Simulation summary

B2GP-PLYP-D3(BJ)//ωB97X-D3(BJ) run on gas-phase dissociative electron attachment e⁻ + Ti(CH2SiMe3)Cl3 → Ti(CH2SiMe3)Cl2⁻ + Cl (remark: not checked against measurements) finished: thermodynamic energy threshold E_thr at 0 K = 2.78 eV
TASK on r2SCAN geometries run on SiGe (F-43m) with Sb on 1.56% of the Si sites (3.7×10²⁰ cm⁻³), ordered alloy, periodic array of neutral dopants, at the undoped r2SCAN lattice, no spin-orbit coupling (remark: not checked against measurements) finished: L-valley energy relative to the conduction band minimum in the undoped host = 0.541 eV, Δ(EL − Ec) of the L conduction valley on doping = -0.004 eV
r2SCAN + a wind-force scattering model run on cobalt disilicide (Fm-3m), migration of a lattice Co atom into a neighboring V_Co site, 3.76 Å hop along (0, 0.5, 0.5) in fractional coordinates (remark: this method missed its lab check; its sign is often wrong in transition metals; the jump passes through an intermediate minimum) finished: wind effective valence times resistivity, K, with the current parallel to the atomic jump (negative sign for a wind force along the electron flow) = -524 μΩ-cm
DFT-LDA run on tetragonal (P42/nmc) ZrO2 with Ba on 3.12% of the cation sites and compensating vacancies on 1.56% of the O sites, clamped to the polar phase's (111) plane at -2% biaxial strain, in its own lowest orientation, one quasi-random Zr31BaO63 cell (remark: not checked against measurements; the tetragonal cell is distorted, and is tetragonal only on average) finished: pseudocubic short-axis length = 5.047 Å, intermediate pseudocubic lattice parameter = 5.052 Å, longest cell edge in the pseudocubic setting = 5.135 Å
r2SCAN+rVV10 run on EtI adsorbed on amorphous SiO2 with 4.1 OH per nm², coverage 0.69 × 10¹⁴ cm⁻², molecular state (remark: one small patch, and a learned potential made the glass; the surface is metastable, as it has a lower form) finished: adsorption-induced deformation energy of the surface = 0.11 eV, adsorbate deformation energy = 0.01 eV, interaction energy (E_int) of the distorted fragments, adsorbate and surface = -0.87 eV, change in nonlocal dispersion energy on adsorption = -0.34 eV
transition-state theory on rev-vdW-DF2//r2SCAN+rVV10 run on non-crystalline Al2O3 with 7.2 surface OH groups per square nanometer, MoO2Cl2 adsorbed on a full inhibitor layer of 1,2,4-triazole (bound by triazole + OH* → C2H2N3* + H2O; 2.7 per nm²), less one molecule per cell,, slab cell with a surface area of 1.11 nm² (remark: not checked against measurements; one patch of a glass that a learned potential made; the slab has a lower form; with estimated vibrations) finished: Arrhenius parameter Ea of molecular desorption at 400 °C = 1.25 eV, log10 of the first-order rate constant for molecular desorption in s⁻¹ at 250 °C = 5.0, log10 of the first-order rate constant for molecular desorption in s⁻¹ at 400 °C = 7.7, log10 of the first-order rate constant for molecular desorption in s⁻¹ at 550 °C = 9.4
LDA on r2SCAN+rVV10 geometries run on bulk polar (Pca21) HfO2, stress-free (remark: not checked against measurements) finished: computed VBM–CBM gap = 4.3 eV
LAK on r2SCAN geometries run on InGaZnO4 in a low-density amorphous state at 4.75 g/cm³, Ga atom (with a share of the trapped electrons; neighbours O at 1.84, 1.88 and 1.88 Å; nearest metal In at 2.64 Å; 4.38 Å from the defect) at an O vacancy holding one H (charge -1; as H on metal; the missing O was bonded to 1 In, 1 Ga and 2 Zn; nearest metals Zn at 1.7 Å, Ga at 2.0 Å, Zn at 2.3 Å, In at 2.5 Å and Zn at 3.2 Å) (remark: such values missed their lab check; a learned potential made the glass; it may ionize in a larger cell; metals trap two of the electrons, and in HSE06 such forms are almost never as stable as charge +1) finished: ⁷¹Ga quadrupole coupling constant (C_Q) = 10.0 MHz, EFG asymmetry parameter η = 0.68
harmonic transition-state theory on optB88-vdW//rev-vdW-DF2 run on reaction RuCp2* → Ru(cyclo[CCHCHCHCH])(Cp)* + H* on Ru(0001) precovered with 10.1 O per nm², lateral cell area: 1.59 nm² (remark: the same calculation in rev-vdW-DF2 missed its lab check on clean surfaces' barriers; the barrier may be too low, as DFT didn't follow the whole path; any barrier to entering the layer is left out; may be too fast, as any rise to the separated fragments isn't counted) finished: decadic logarithm of the reactive sticking coefficient at 300 °C in the absence of blocking by the layer = 0.0
optB88-vdW//r2SCAN+rVV10 run on Mo (110), bare, reaction [C5H7O2]* + Hf(NMe2)4 → NMe2* + [C5H7O2]Hf(NMe2)3* (Hf(NMe2)4 = tetrakis(dimethylamido)hafnium) at a full inhibitor layer of acetylacetone (enol) (bound by Hacac → C5H7O2* + ½ H2; 3.3 per nm²), less one molecule per cell,, slab cell with a surface area of 1.54 nm² (remark: not checked against measurements; the reference layer relaxed to a lower form) finished: TS energy relative to separated reactants = 0.35 eV, barrier height measured from the adsorbed state = 1.34 eV, energy of the adsorbed products relative to the separated reactants = -0.07 eV
rev-vdW-DF2 on r2SCAN+rVV10 geometries run on glassy SiO_x at x = 1.5 (Si44O66 structural model), reaction Si-O + HF → Si-F + H-O of one molecule with one Si-O bond, for a representative 1.63 Å Si–O bond, attacked Si coordinated by 3 O and 1 Si, leaving O by 2 Si, Si–O–Si angle 137° (remark: barely checked against measurements; the glass is a bond-switching model; probably about 0.2 eV too low, to judge by coupled cluster on molecules) finished: reaction barrier measured from the free molecule and the empty glass = 0.95 eV, activation energy relative to the molecule's lowest-energy state next to the bond = 1.44 eV
r2SCAN-D4//ωB97X-D3(BJ) run on dissociative electron ionisation of an isolated WOF4 molecule giving neutral WOF3, F⁺ and 2 outgoing electrons (remark: not checked against measurements) finished: thermodynamic energy threshold E_thr at 0 K = 23.27 eV
r2SCAN-D4//ωB97X-D3(BJ) run on the gas-phase dissociative ionization e⁻ + MoCl3I → MoCl2I + Cl⁺ + 2 e⁻ (remark: not checked against measurements) finished: thermodynamic energy threshold E_thr at 0 K = 16.73 eV
r2SCAN meta-GGA run on cobalt monoaluminide (Pm-3m), 1/2[11-1](112) slip (remark: not checked against measurements) finished: unstable stacking fault energy γ_usf with relaxation only normal to the slip plane = 1667 mJ/m², fraction of the full slip at which the generalized stacking fault energy peaks, relaxed only along the normal = 0.52, ideal shear strength (atoms relaxed only normal to the slip plane) = 22.01 GPa, generalised stacking fault energy at complete slip, with relaxation restricted to the normal direction = 1663 mJ/m²
PBE0-D3(BJ) on r2SCAN+rVV10 geometries run on amorphous As2Se3, reaction As-As + H2O → As-OH + H-As of one molecule with one As-As bond, at one 2.55 Å bond picked as typical, with the attacked As bonded to 2 Se and 1 As, and the leaving As to 2 Se and 1 As at angles of 101° and 103° to the bond (remark: a learned potential made the glass; the attacked bond doesn't fully break) finished: computed Eg (Γ point, TS) = 2.49 eV, computed Eg(Γ) of the product cell = 2.35 eV
r2SCAN meta-GGA run on amorphous In-Ga-Zn-O (In:Ga:Zn = 1:2:1), Ga atom (neighbours O at 1.84, 1.84 and 1.86 Å; H at 1.66 Å; nearest metal In at 3.01 Å; 1.66 Å from the defect) at an O vacancy holding one H (charge +1; as H on metal; the missing O was bonded to 1 In, 1 Ga and 1 Zn; nearest metals Ga at 1.8 Å, In at 2.1 Å, Zn at 2.5 Å, Ga at 2.8 Å and Zn at 3.4 Å) (remark: not checked against measurements; a learned potential made the glass; without the cell's charged background, about 0.2 eV higher per unit of positive charge; with the core hole its sign may differ) finished: Ga 1s XPS binding energy shift (initial-state approximation) referenced to the mean of all Ga sites in the defect-free film = 0.30 eV, initial-state gallium 1s core-electron binding energy minus that of the same atom without the defect = 0.63 eV
r2SCAN+rVV10 run on single Ta adatom on a free-standing h-BN monolayer containing a single N vacancy, adsorption geometry, approach from the underside finished: Bader charge on the Ta atom = 0.56 e, Hirshfeld spin population of Ta, N↑ − N↓ = 0.00 μB, total magnetization = 0 μB, nearest-neighbour Ta–B distance = 2.17 Å
a collision-limit estimate on CCSD(T)//PBE0-D3(BJ) run on gas-phase reaction ZrCl4(PH3) → ZrCl4 + PH3 (remark: not checked against measurements; at the collision or kT/h limit) finished: log10 k∞ (s⁻¹), upper bound, 300 °C = 13.1
ωB97M-V//ωB97X-D3(BJ) run on the gas-phase dissociation MoCl3(OiPr) → MoCl2(OiPr) + Cl (remark: not checked against measurements) finished: BDE(0 K) = 3.34 eV
r2SCAN meta-GGA run on elemental rhodium (Fm-3m), 1/2[1-10](110) slip (remark: not checked against measurements) finished: unstable stacking fault energy γ_usf with relaxation only normal to the slip plane = 1107 mJ/m², fraction of the full slip at which the generalized stacking fault energy peaks, relaxed only along the normal = 0.5, ideal shear strength (atoms relaxed only normal to the slip plane) = 16.26 GPa
scalar-relativistic r2SCAN run on isolated neutral B–Fe atom pair, lowest state found, impact parameter b = 0, vs. Ecm (remark: not checked against measurements) finished: minimum approach distance at an energy of 1000 eV = 0.3127 Å, minimum approach distance at an energy of 3000 eV = 0.1918 Å
HISS + transition-state theory with a kT/h prefactor run on V_O near the a-Al2O3/a-In3GaZn2O8 interface, 2.1 Å into the amorphous Al2O3 from interface 2, total charge +1, reaction: H in the O vacancy → the vacancy + H on a nearby anion (remark: one path at one site in one model; the products have a lower arrangement; not checked against measurements) finished: log10(k_reverse [s⁻¹]) at 125 °C, incl. ZPE = 7.4, log10(k_reverse [s⁻¹]) at 400 °C, incl. ZPE = 9.9
r2SCAN ΔSCF on r2SCAN+rVV10 geometries run on bare TiN(100), C atom (bonded to 3 H and C; one of 2 alike) of intact adsorbed 3-hexyne, coverage 0.86 per nm² (remark: not checked against measurements; a bond of the surface opens; the hole is probably overscreened in this small cell) finished: core-level C 1s binding-energy shift (relative to C bonded to 3 H and C in gaseous hexyne, after adding the adsorbate-free surface's work function) = -2.13 eV, final-state (screening) part of the C 1s shift (relative to C bonded to 3 H and C in gaseous hexyne, after adding the adsorbate-free surface's work function) = -1.92 eV
r2SCAN-D4//PBE0-D3(BJ) run on gas-phase reaction TiBr4 + H2S → TiBr3(SH) + HBr (remark: not checked against measurements; the barrier from the reactants' complex may be much higher) finished: enthalpy of activation, ΔH‡, at T = 298 K for a single step, with separated reactants as the zero of enthalpy = 73.7 kJ mol⁻¹
transition-state theory on rev-vdW-DF2//r2SCAN+rVV10 run on clean InP(110), reaction Al(CH3)3(g) → Al(CH3)2* + CH3* (dissociative adsorption; Al(CH3)2 goes to the P atom and CH3 to the In atom) at two bonded surface atoms (bare In and bare P), 1.47 nm² cell (remark: r2SCAN+rVV10 missed its lab check on barriers) finished: log10(r/s⁻¹) per free site from the gas at 1 Torr and 700 °C = 4.2, log_10 k(400 °C) for barrier crossing by the adsorbed reactant (k in s⁻¹) = 10.3, log_10 k(550 °C) for barrier crossing by the adsorbed reactant (k in s⁻¹) = 10.9, log_10 k(700 °C) for barrier crossing by the adsorbed reactant (k in s⁻¹) = 11.3
transition-state theory on optB88-vdW//r2SCAN+rVV10 run on silicon (100) surface, 2×1 dimer reconstruction, with one hydrogen atom on each dimer atom, reaction Si-H* + MoO2Cl2 → Si-Cl* + MoHO2Cl at a full inhibitor layer of butylphosphonic acid (bound by BuPO3H2 + H* → PC4H10O3* + H2; 5.1 per nm²), less one molecule per cell,, A = 1.18 nm², P = 10 Pa (remark: not checked against measurements; from a constrained structure, not a true saddle; with estimated vibrations) finished: lg(r_net / s⁻¹) per site, competing pathways excluded, T = 250 °C = -7.4, lg(r_net / s⁻¹) per site, competing pathways excluded, T = 400 °C = -5.8, lg(r_net / s⁻¹) per site, competing pathways excluded, T = 550 °C = -4.8
rev-vdW-DF2//r2SCAN+rVV10 run on clean GaAs(001)-β2(2×4), reaction AsH2C(CH3)3(g) → AsHC(CH3)3* + H* (dissociative adsorption; AsHC(CH3)3 goes to the Ga atom and H to the As atom) at a threefold atom at the trench's edge and the dimer atom that it bears (bare Ga and bare As), 2.55 nm² cell (remark: not checked against measurements) finished: precursor-state adsorption energy before reaction (negative = bound) = -0.94 eV, reaction energy from separated reactants to product = -0.70 eV
a mean-field microkinetic model on RPBE//rev-vdW-DF2 (worse than guessing on published processes) run on thermal atomic layer deposition of Cu on Cu(111) using [CuCl]3, NH3 and H2, pulsed in that order, doses: 10 Pa for 2 s then 100 Pa for 10 s then 100 Pa for 10 s, with 5 s purges (remark: this model missed its lab check; growth may be false or begin too cold, as the functionals may put it too far downhill) finished: onset temperature of the ALD window in a scan from 50 to 400 °C = 225 °C, upper temperature limit of the ALD window (scanned from 50 to 400 °C) = 350 °C
HSE06 on r2SCAN geometries run on amorphous In-Ga-Zn-O (In:Ga:Zn = 1:3:2), Ga atom (bonded to 4 O at 1.83 to 1.89 Å), sample 2, generated by quenching, no defect introduced (remark: such values missed their lab check; a learned potential made the glass) finished: ⁷¹Ga quadrupole coupling constant (C_Q) = 16.2 MHz
rev-vdW-DF2 run on the reaction Co(CH2CHCH2)(CO)3* → Co(CO)3* + CH2CHCH2* on Co/Si-terminated CoSi(100) (remark: this method missed its lab check) finished: barrier height from the adsorbed reactant to the transition state = 1.17 eV, ETS relative to the gas-phase reactant = -0.84 eV
r2SCAN meta-GGA run on Li/P co-substituted wurtzite GaN with cation-site fractions of 12.5% Li and 12.5% P, fully relaxed Ga36Li6P6N48 supercell, one special quasi-random structure (remark: not checked against measurements) finished: squared thickness-mode coupling factor k_t² = 0.2 %
RPBE run on copper dialuminide (I4/mcm), titanium dopant on an aluminum site (TiAl) (remark: not checked against measurements) finished: relative formation energy of Ti (most stable site = 0) under extreme Cu-rich conditions, at which a native defect forms at no energy cost = 0.00 eV, relative formation energy of Ti (most stable site = 0) under extreme Al-rich conditions, at which a native defect forms at no energy cost = 0.00 eV, formation energy relative to the most stable Ti site, at the midpoint of the chemical potential range = 0.00 eV